According to r2SCAN on an unrelaxed geometry taken from a crystal, gaseous FeNi2(acac)3(hfac)4 (from the crystal with space group P21, 2 formula units per primitive cell, an ordered model of a disordered crystal) has an energy of the S = 7/2 state relative to the S = 9/2 state of 81 kJ/mol, an energy of the S = 5/2 state relative to the S = 9/2 state of 83 kJ/mol, an energy of the broken-symmetry S = 3/2 state relative to the S = 9/2 state of 84.0 kJ/mol, an energy of the broken-symmetry S = 1/2 state relative to the S = 9/2 state of 161.0 kJ/mol and an energy of the S = 11/2 state relative to the S = 9/2 state of 243 kJ/mol.